According to r²SCAN on r²SCAN+rVV10 geometries, intact adsorbed MgCp2 on clean Si(100)-p(2×2) with buckled dimers (adsorbed at an areal density of 0.85/nm²) (remark: partly dissociated, with a bond stretched by over 18%) has a change in vacuum level on adsorption (after minus before) of -1.36 eV. At the optB88-vdW//rev-vdW-DF2 level, Al(CH3)* on Cu(111) (0.9 nm² surface supercell) (remark: not checked against measurements) shows a mean reaction energy per adsorbate for forming the adlayer from Al(s), CH4(g) and H2(g), at 1.1 nm⁻² of -0.22 eV, a mean reaction energy per adsorbate for forming the adlayer from Al(s), CH4(g) and H2(g), at 4.4 nm⁻² of -0.27 eV, a mean reaction energy per adsorbate for forming the adlayer from Al(s), CH4(g) and H2(g), at 6.7 nm⁻² of -0.30 eV, a mean reaction energy per adsorbate for forming the adlayer from Al(s), CH4(g) and H2(g), at 7.8 nm⁻² of -0.25 eV, a mean reaction energy per adsorbate for forming the adlayer from Al(s), CH4(g) and H2(g), at 8.9 nm⁻² of -0.09 eV and a mean reaction energy per adsorbate for forming the adlayer from Al(s), CH4(g) and H2(g), at 10.0 nm⁻² of 0.00 eV. At the HSE06 on r²SCAN geometries level, a Ga atom (neighbours O at 1.84, 1.84 and 1.88 Å; nearest metal Zn at 2.93 Å; 1.91 Å from the defect) with the most spin in its sphere at an O vacancy (charge +1; the missing O was bonded to 1 In, 1 Ga and 2 Zn; nearest metals Ga at 1.9 Å, Zn at 2.3 Å, In at 2.4 Å, Zn at 2.4 Å and In at 3.6 Å) in amorphous InGaZnO4 (remark: not checked against measurements; a learned potential made the glass; it may ionize in a larger cell; this method's Ga and In couplings were 30 to 70% too small in two measured radicals; the isotropic part lacks core polarization; this form is never the stable one in HSE06) shows a ⁶⁹Ga isotropic hyperfine coupling constant of 2453 MHz, a principal value of A(⁶⁹Ga) with the smallest magnitude of 2380 MHz, a principal ⁶⁹Ga HFCC (middle in magnitude) of 2381 MHz and a principal value of A(⁶⁹Ga) with the largest magnitude of 2598 MHz. At the RPBE//r²SCAN+rVV10 level, the reaction O-H* + (O)2SiHCl* → (O)3SiH* + HCl (later ligand exchange; following O-H* + SiHCl3 → O-SiHCl2* + HCl and then O-H* + O-SiHCl2* → (O)2SiHCl* + HCl; the grafted Si is bonded to two O of the surface) on non-crystalline SiO2 with 4.1 surface OH per nm² (surface cell area 1.45 nm²) (remark: not checked against measurements; may be largely strain; one patch of a glass that a learned potential made) shows a reaction energy to the separated products of 1.85 eV, a ΔEr to the adsorbed product state, prior to desorption of 1.85 eV and a product desorption energy of 0.00 eV. At the r2SCAN level, Ru-site Mn at the [1-10] symmetric tilt Σ3 (112) grain boundary in CsCl-type RuAl (replacing Ru at the most compressed boundary site, coverage of one solute atom per 0.87 nm²) (remark: not checked against measurements; the host has moments that may be an artifact) shows an E_seg relative to a substitutional site in bulk RuAl (negative if bound) of 0.21 eV. At the transition-state theory on ωB97M-V//r²SCAN+rVV10 level, the reaction O-H* + Hf(MeCp)2Me2 → O-Hf(MeCp)2Me* + CH4 (Hf(MeCp)2Me2 = dimethylbis(methylcyclopentadienyl)hafnium) at a full inhibitor layer of bis(dimethylamino)dimethylsilane (bound by SiMe2(NMe2)2 + H* → SiC4H12N* + C2H7N; 1.7 per nm²) on non-crystalline HfO2 with 6.7 surface OH groups per square nanometer (supercell area 1.19 nm², p_gas = 10 Pa) (remark: not checked against measurements; crowded by its periodic images; one patch of a glass that a learned potential made; with estimated vibrations) shows a base-10 logarithm of the per-site net rate in s⁻¹ at 150 °C, assuming no competing reactions of -13.8, a base-10 logarithm of the per-site net rate in s⁻¹ at 250 °C, assuming no competing reactions of -11.8 and a base-10 logarithm of the per-site net rate in s⁻¹ at 350 °C, assuming no competing reactions of -10.4. According to a mean-field microkinetic model on optB88-vdW//rev-vdW-DF2 (worse than guessing on published processes), thermal ALD of Ru on Ru(0001) using Ru(dmbd)(CO)3 and O3 (doses: 10 Pa for 2 s then 100 Pa for 10 s, with 5 s purges, dmbd: 2,3-dimethylbutadiene) (remark: this model missed its lab check; the model has no sink for the precursor's carbon, so any that stays limits growth; no growth of Ru, with solid RuO2 favoured; that may be false, as this functional puts deposition too far uphill) has a net growth per cycle (GPC) of Ru at 100 °C of 0.00 atoms/nm². At the DD-r²SCAN level, a Pd_Ga center in β-Ga2O3 (energetically preferred configuration in each charge state) (remark: not checked against measurements) shows a (+/0) charge transition level above the VBM of 2.97 eV, a pressure coefficient of the energy separation from the VBM up to the (+1/0) level of 19 meV/GPa and a pressure coefficient of the energy separation from the (+1/0) level up to the CBM of 26 meV/GPa. At the transition-state theory on HSE06-D3(BJ)//r²SCAN+rVV10 level, the reaction O-H* + HfCp(OMe)3 → O-Hf(OMe)3* + CpH (HfCp(OMe)3 = (cyclopentadienyl)trimethoxohafnium) on non-crystalline Ta2O5 with 4.7 surface OH groups per square nanometer (supercell area 1.27 nm², p_gas = 10 Pa) (remark: r2SCAN+rVV10 missed its lab check on sticking probabilities; includes a rearrangement of the surface; one patch of a glass that a learned potential made; the slab has a lower form; with estimated vibrations) shows a lg(k/s⁻¹) for the reaction starting from the adsorbed state, 250 °C of 3.5. According to G₀W₀@r²SCAN + r²SCAN relaxation energies, Cu on Ti's site in tetragonal BaTiO3 [P4mm] (remark: the perfect host is probably unstable at 0 K; less sure for a partly filled d or f shell; the host's gap is unsure; a doubtful quasiparticle; not converged with the cell's size; not checked against measurements) has a (2-/3-) charge transition level above the VBM of 3.23 eV. At the rev-vdW-DF2//r²SCAN+rVV10 level, the reaction Mo(NtBu)2(NMe2)2 → Mo(NtBu)2(NMe2)* + NMe2* (Mo(NtBu)2(NMe2)2 = bis(tert-butylimido)bis(dimethylamido)molybdenum) at a full inhibitor layer of 3-hexyne (bound by hexyne → C6H9* + ½ H2; 3.3 per nm²), less one molecule per cell, on clean (110) facet of Mo (1.54 nm² surface unit cell) (remark: not checked against measurements; from a constrained structure, not a true saddle) shows an ETS relative to the separated reactants of 2.28 eV, an energy barrier with respect to the adsorbed state of 3.07 eV and a shift of the transition-state energy by the inhibitor, inhibited less uninhibited surface, each at its best site of 6.30 eV. According to RPBE//rev-vdW-DF2, the dissociation of SiH2N(C(CH3)(NCH3))(CH3)* into Me-amd* and SiH2* on Ru/Si-terminated RuSi(110) (CsCl structure) (Me-amd: N,N'-dimethylacetamidinate) (remark: not checked against measurements) has a ΔE_rxn (species adsorbed separately) of 0.42 eV.